According to PBEsol, Sc₂GaAlO₆ in P6̄m2, no. 187 (-0.75% uniaxial strain along [1-100]) has a hole mass (harmonic mean over directions) of 1.147 m_e, an energy relative to the unstrained cell of 0.406 meV/atom and a uniaxial stress, positive in tension of -1.646 GPa. According to AM05, In2GaAl2P5 in Cm (-3% biaxial strain in the (001) plane) has a hole mass (harmonic mean over directions) of 0.254 m_e.